DFT results

Task: estimate the r2SCAN on r2SCAN+rVV10 geometries result for a C atom (bonded to O and Co) of intact adsorbed CoCp(CO)2 on bare monoclinic-phase HfO2 (-111) substrate (adsorbate coverage of 0.76 per nm²).
Answer: ground-state Bader charge of C 0.80 e